Calculated properties

monoclinic ZrO2 (P21/c), Tc on Zr's site, net spin 1 μB at charge -2 and 2 μB at charge -3 / HISS (remark: the spin is unsure; a lower electronic state was found; one charge is never the lowest (negative U); such values missed their lab check) / reorganization energy in charge state -2, from the optimized geometry of charge state -3: 2.11 eV / reorganization energy in charge state -3, from the optimized geometry of charge state -2: 1.57 eV
reactant complex (RC) for the abstraction RuF5(g) + CH3(g) → RuF4(g) + CH3F(g), quintet / ωB97X-D3(BJ) / relative entropy at 298 K and 1 bar (vs. separated reactants): -139.6 J/(mol K) / d(Ru–C) of the additional bond between the reactants: 2.43 Å / MBO of the extra Ru–C bond between the two reactants: 0.52 / Hirshfeld partial charge summed over the first reactant's atoms: -0.25 e / net spin population (α − β) on the first reactant moiety: 3.33
amorphous multicomponent oxide with In, Ga and Zn cations in a mole ratio of 2:3:1, O atom (neighbours Ga at 1.83 Å (which has 4 O), Ga at 1.87 Å (4 O), In at 2.00 Å (5 O)), defect-free, quenched sample 4, 1 eV broadening, energy scale calibrated to ZnO's measured peak / r²SCAN with a full core hole (remark: not checked against measurements; a learned potential made the glass) / O K-edge σ_abs at peak 1 of 4: 1.18 Mb / cross section at the 2nd of 4 maxima in the O K-edge NEXAFS: 1.18 Mb / O K-edge XANES peak cross-section (peak 3 of 4): 0.60 Mb / σ_abs at the 4th of 4 O K-edge maxima: 0.44 Mb
a-InGaZnO4 terminated by OH at an areal density of 6.9 nm⁻², band of the bend of OH bonded to Ga and In (the 2nd highest in wavenumber of 4 such; one mode per cell) at the reacting site before the step O-H* + O-AlCl2* → (O)2AlCl* + HCl (earlier: AlCl3 monomer binds at O-H and loses Cl as HCl), 1.2 nm² cell / r²SCAN+rVV10 (remark: not checked against measurements; one small patch, and a learned potential made the glass; other bonds also changed, which the equation doesn't show) / absolute IR intensity A per cell (E-field perpendicular to the surface): 13 km/mol
Ti diffusion along the (11-21)[1-100] symmetric tilt grain boundary in hcp Ru / r²SCAN (remark: this method missed its lab check) / energy penalty for substitutional occupancy by Ti relative to its most stable state there: 0.00 eV / ΔE(Ti_Ru–V_Ru) vs. the lowest-energy Ti configuration there: 1.72 eV
reaction 3 WOF4(g) + 3/2 CH3CH2I(g) → W(s) + 2 WF6(g) + 3 CO(g) + 3 H2(g) + 3/2 HI(g) / CCSD(T) with measured sublimation enthalpies / heat of reaction at 298 K (ΔH): 5.53 eV
germanium (Fd-3m), C interstitial at the Lomer dislocation, Burgers vector 1/2⟨110⟩, line along ⟨110⟩, glide plane (001), core structure: 5/7 ring, one defect per 16.1 Å of line / r²SCAN (remark: the crystal between the cell's cores is strongly sheared) / nearest-neighbor distance of C in bulk, q = +1: 1.86 Å / Löwdin charge of C in the bulk, charge state +1: -0.65 e / local magnetic moment of C in the bulk host, charge state +1 (Hirshfeld partitioning): 0.52 μB
tetragonal (P42/nmc) ZrO2 with Si on 3.12% of the cation sites and Sn on 3.12% of the cation sites, stress-free, one quasi-random Zr30SiSnO64 cell / r²SCAN+rVV10 / effective CN of Si: 4.0 / mean Si bond length: 1.675 Å / effective CN of Zr: 6.5 / mean Zr bond length: 2.144 Å / effective CN of Sn: 5.7 / mean Sn bond length: 2.068 Å
loss of one H from adsorbed AlH3(N(CH3)3) to adsorbed AlH2(N(CH3)3) plus adsorbed H on the Mo(110) surface precovered with 8.0 Cl per nm², 1.12 nm² cell / rev-vdW-DF2 (remark: this method missed its lab check on clean surfaces' barriers; the layer rearranges into a higher form than its reference, and a lower one may exist; it may split as it lands; the barrier may be too high, as the path starts above the reactants' lowest state; the saddle has no imaginary mode on a rigid slab) / transition-state energy relative to the adsorbed reactant: 0.45 eV
rock salt Al0.67Sc0.33N with C on 2.08% of the anion sites and O on 2.08% of the anion sites, stress-free, one quasi-random Al32Sc16CN46O cell / r²SCAN+rVV10 / effective CN of Al: 5.8 / mean Al bond length: 2.068 Å / effective CN of Sc: 5.9 / mean Sc bond length: 2.163 Å / effective CN of N: 5.8 / mean N bond length: 2.094 Å
amorphous multicomponent oxide with In, Ga and Zn cations in a mole ratio of 3:1:2, O atom (neighbours Zn at 1.86 Å (which has 4 O), Zn at 1.95 Å (4 O), Zn at 1.99 Å (4 O), In at 2.45 Å (4 O); 3.61 Å from the defect) at an O vacancy with one H 2.1 Å away (charge -1; as H on metal; the missing O was bonded to 3 In; the metals nearest to the vacant site are In at 1.8 Å, In at 2.1 Å, In at 2.5 Å, In at 3.7 Å and In at 3.7 Å) / r²SCAN ΔSCF (remark: not checked against measurements; a learned potential made the glass; the structure isn't a minimum in HSE06; it may ionize in a larger cell; metals trap two of the electrons, and in HSE06 such forms are almost never as stable as charge +1; without the cell's charged background, about 0.2 eV higher per unit of positive charge) / O 1s chemical shift in binding energy, referenced to the average of all O sites in the defect-free film: -0.41 eV
Al(111)/Al0.67Sc0.33N(0001)/W(110) capacitor, listed top to bottom, with wurtzite Al0.67Sc0.33N, short-circuited, 8 cation planes thick, ordered alloy with zigzag chains of the rarer cation, bcc W and fcc Al strained to fit the film, abrupt single-domain model, polarized toward the top interface, at the interface that the polarization points away from / r²SCAN+rVV10 (remark: not checked against measurements) / number of contacts per unit area between film N and electrode W atoms: 18.1 per nm² / shortest distance from a film nitrogen atom to an electrode tungsten atom: 2.05 Å / interatomic distance averaged over N(film)···W(electrode) contacts: 2.32 Å / number of contacts per unit area between film Al and electrode W atoms: 18.1 per nm² / shortest distance from a film aluminum atom to an electrode tungsten atom: 2.68 Å / interatomic distance averaged over Al(film)···W(electrode) contacts: 3.05 Å
Al,P co-doped antipolar orthorhombic Pbca HfO2 with 9.38% Al and 9.38% P on the cation sites, stress-free, one quasi-random Hf26Al3P3O64 cell / r²SCAN+rVV10 (remark: not checked against measurements) / minimum pseudocubic lattice parameter: 4.933 Å / median of the three pseudocubic lattice parameters: 5.099 Å / long-axis lattice parameter of the pseudocubic cell: 5.183 Å
free-standing rutile (P42/mnm) TiO2(110) slab with 6 cation layers, 2×1 cell, bare, doped with 1 La for Ti and 1 F for O per 38 Å² cell, dopants in the second cation layer / r²SCAN+rVV10 (remark: not checked against measurements; the k-mesh can miss a band edge) / ionisation potential of the dopant-side surface: 7.98 eV / ionization energy I of the face farther from the dopants: 7.54 eV / electron affinity (E_vac − EC), near-dopant face: 5.70 eV / surface electron affinity on the side of the slab furthest from the dopant atoms: 5.26 eV / calculated energy gap (counting any surface states): 2.3 eV
amorphous In-Zn-O with In:Zn = 1:2, O atom (bonded to 1 In and 3 Zn; 2.83 Å from the defect) at an O vacancy holding two H (charge 0; as two H on metals; the missing O was bonded to 1 In and 3 Zn; nearest metals Zn at 1.9 Å, Zn at 2.0 Å, In at 2.1 Å, Zn at 2.7 Å and Zn at 2.9 Å) / r²SCAN (remark: not checked against measurements; a learned potential made the glass; with the core hole its sign may differ) / O 1s binding energy shift without final-state effects, relative to the O average in the defect-free film: 0.77 eV / initial-state O 1s core-level binding energy shift relative to the same atom in the defect-free structure: 0.06 eV
amorphous In-Zn oxide (In:Zn = 1:3), In atom (bonded to 5 O; 3.54 Å from the defect) at an O vacancy with one H 3.0 Å away (charge -1; as H on metal; the missing O was bonded to 1 In and 3 Zn; the metals nearest to the vacant site are Zn at 1.4 Å, Zn at 1.5 Å, In at 2.1 Å, Zn at 2.5 Å and Zn at 3.2 Å) / HSE06 on r²SCAN geometries (remark: such values missed their lab check, which had only other elements; a learned potential made the glass; it may ionize in a larger cell; metals trap two of the electrons, and in HSE06 such forms are almost never as stable as charge +1) / quadrupole coupling constant C_Q of ¹¹⁵In: -185 MHz
one Si atom on free-standing graphene with a trivacancy / HSE06-D3(BJ) on r²SCAN+rVV10 geometries (remark: barely checked against measurements) / adsorption energy E_ads at the most favourable site (referenced to the free atom, positive means bound): 8.35 eV / energy of the most stable site referenced to the pristine-sheet adatom: -7.81 eV
amorphous multicomponent oxide with In, Ga and Zn cations in a mole ratio of 1:3:6, Zn atom (bonded to 4 O and 1 H; to 4 O without the defect; 1.72 Å from the defect) at interstitial H (charge -1; as H on metal; nearest metals Zn at 1.7 Å, Zn at 1.7 Å, Zn at 3.1 Å, Zn at 3.1 Å and Zn at 3.3 Å) / HSE06 on r²SCAN geometries (remark: such values missed their lab check; a learned potential made the glass; usually not the lowest form at this charge) / ⁶⁷Zn NMR quadrupolar coupling parameter C_Q: 12.9 MHz
diamond cubic Si (Fd-3m), Al on Si's site next to Al on Si's site, net spin 0 μB at charge 0 and 1 μB at charge -1 / HSE06 / (0/-1) CTL above the VBM: 0.47 eV / (0/-1) CTL below the CBM: 0.66 eV
gas-phase dissociation MnCp(CO)2(PF3) → MnCp(CO)2 + PF3 / r²SCAN-D4//ωB97X-D3(BJ) (remark: not checked against measurements; the double hybrid and the other functionals disagree; a ground state's spin is unsure) / bond dissociation energy D_0: 2.27 eV
nickel (Fm-3m), isolated 3 nm thick (111) slab, 15 atomic layers, 300 K, current along [1-21] / r²SCAN on rescaled PBEsol geometries (remark: not checked against measurements) / width-normalised Sharvin conductance GSh/W: 56.0 G₀/nm / ballistic conductance per unit cross-sectional area: 1.44 ×10¹⁵ S/m² / ballistic conductance per unit area relative to bulk: 0.858 / electrical conductivity normalized to the bulk value for the same constant relaxation time: 0.893 / relative contribution of the majority spin channel to the total ballistic conductance: 36 %
reaction [CH3][N]1[SiH]2[N]([CH3])[C]12[CH3]* → [CH3][N]1[Si]2[N]([CH3])[C]12[CH3]* + H* on Ni/Si-terminated NiSi(010) (axes b < a < c) / harmonic transition-state theory on optB88-vdW//rev-vdW-DF2 (remark: the same calculation in rev-vdW-DF2 missed its lab check on barriers; a pose with a barely broken bond is lower; it probably has a faster way to split) / decadic logarithm of the forward rate coefficient in s⁻¹ at 200 °C: 9.9 / decadic logarithm of the forward rate coefficient in s⁻¹ at 300 °C: 11.1 / decadic logarithm of the forward rate coefficient in s⁻¹ at 400 °C: 11.9
the reactant complex of the gas-phase insertion TaBr5 + GeH2 → Ta(GeH2Br)Br4, singlet / PBE0-D3(BJ)//ωB97X-D3(BJ) (remark: not checked against measurements) / relative enthalpy at 298 K (vs. separated reactants): -126.7 kJ mol⁻¹
amorphous In-Ga-Zn oxide (In:Ga:Zn = 10:1:1), In atom (bonded to 6 O; to 5 O without the defect; 3.12 Å from the defect) at interstitial H (charge +1; as a hydroxyl; nearest metals In at 2.8 Å, In at 2.9 Å, In at 2.9 Å, In at 3.0 Å and In at 3.0 Å) / r²SCAN (remark: not checked against measurements; a learned potential made the glass; includes a lasting rearrangement of the glass; without the cell's charged background, about 0.2 eV higher per unit of positive charge; with the core hole its sign may differ) / In 1s binding energy shift without final-state effects, relative to the In average in the defect-free film: 0.15 eV / initial-state In 1s core-level binding energy shift relative to the same atom in the defect-free structure: 0.19 eV